Q: What does PBE give for the (100) ordered In0.5Ga0.5As surface in Pmn21, orthorhombic (6.2 Å film)?
A: The CBM depth below vacuum is 4.42 eV.

Task: estimate the HSE06@PBE result for the (010) fergusonite YNbO4 surface in C2/c, monoclinic (16.4 Å film).
Answer: CBM depth below vacuum 3.00 eV

Q: What does r²SCAN+D3(BJ) give for a nanosheet of ordered In0.75Ga0.25Se in Pm, monoclinic (1 layer) (remark: doubtful)?
A: The CBM depth below vacuum is 4.26 eV.

Q: What does PBE0@PBE give for the (11-20) ordered Mg0.5Zn0.5O surface in P3m1, trigonal (9.9 Å film)?
A: The CBM depth below vacuum is 3.15 eV.

Q: What does PBEsol give for the (11-20) In2NAs surface in R3m, rhombohedral (3.9 Å film)?
A: The CBM depth below vacuum is 3.93 eV.

Q: What does HSE06@PBE give for the (001) rocksalt YN surface (9.8 Å film)?
A: The CBM depth below vacuum is 2.51 eV.

Task: estimate the PBE result for the (010) ordered HgS0.5Se0.5 surface in Cm, monoclinic (4.3 Å film).
Answer: CBM depth below vacuum 3.97 eV

Task: estimate the r²SCAN+rVV10 result for the (100) surface of Mg4ZnO5 in C2/m (17.2 Å film).
Answer: CBM depth below vacuum 3.86 eV

Q: What does HSE06+D3(BJ) give for a nanosheet of ordered Al0.5Ga0.5Te0.5Se0.25S0.25 (remark: doubtful)?
A: The CBM depth below vacuum is 3.67 eV.

Task: estimate the PBE result for a nanosheet of InTe in R3m, rhombohedral (2 layers) (remark: doubtful).
Answer: CBM depth below vacuum 4.03 eV

Q: What does PBEsol give for a sheet of GeSiP2?
A: The CBM depth below vacuum is 4.10 eV.

Q: What does PBE0@PBE give for the (001) monoclinic GaAlO3 surface (11.0 Å film)?
A: The CBM depth below vacuum is 4.38 eV.

Q: What does PBEsol give for the (100) KLaTiO4 surface in P4/nmm, tetragonal (3.8 Å film)?
A: The CBM depth below vacuum is 1.67 eV.

Q: What does HSE03 give for the (010) surface of In3AlGaN2As3 in Cm (3.9 Å film)?
A: The CBM depth below vacuum is 3.47 eV.

Q: What does LDA give for the (11-20) ordered In0.5Al0.5Sb surface in R3m, rhombohedral (4.5 Å film)?
A: The CBM depth below vacuum is 4.00 eV.

Task: estimate the LAK result for the (110) Pb3SeTe2 surface in I4/mmm, tetragonal (12.7 Å film).
Answer: CBM depth below vacuum 3.22 eV

Q: What does PBE+U give for the (001) facet of rutile (TiO2) (7.4 Å film)?
A: The CBM depth below vacuum is 3.47 eV.
Experiment gives TiO2 (rutile, P42/mnm) an electron affinity of 4 eV (single crystal, vacuum-reduced n-type, derived using Au work function 4.9 eV, Au Schottky barrier height).

Task: estimate the PBEsol result for the (001) Si surface in C2/m, monoclinic (11.1 Å film, hydrogen-capped).
Answer: CBM depth below vacuum 3.77 eV

Q: What does BLYP give for the (001) ZrGeO4 surface in I41/a, tetragonal (5.3 Å film)?
A: The CBM depth below vacuum is 3.60 eV.

Task: estimate the PBEsol result for the (110) Na4H3F surface in P4/mmm, tetragonal (9.5 Å film).
Answer: CBM depth below vacuum 0.86 eV

Q: What does PBE+D3 give for a nanosheet of BiInBr6 (under +2.4% of biaxial strain in its plane)?
A: The CBM depth below vacuum is 4.43 eV.

Q: What does PW91 give for the (110) GaTaO4 surface in I41/amd, tetragonal (9.1 Å film)?
A: The CBM depth below vacuum is 4.21 eV.

Q: What does PBE give for the (11-20) ordered InP0.5As0.5 surface in P3m1, trigonal (6.3 Å film)?
A: The CBM depth below vacuum is 4.10 eV.

Q: What does PBEsol give for the (001) B1 LiCl surface (12.8 Å film)?
A: The CBM depth below vacuum is 1.13 eV.